Calculated properties

At the r2SCAN level, a (11-20) slab of rhombohedral iron aluminum carbide (Fe₃AlC) in R-3m shows a surface energy γ of 2.28 J/m2.
At the r2SCAN level, the (11-1) surface of Ti2NbC2 in C2/c shows an electron work function of 3.44 eV.
According to r2SCAN, FeIr3O8 in Immm has a shear modulus G of 97 GPa and a modulus of elasticity in tension of 258 GPa.
According to r2SCAN+rVV10, monoclinic rubidium carbodiimide (Rb₂CN₂) in C2/m has a magnetic moment per atom of 0.00 μB/atom.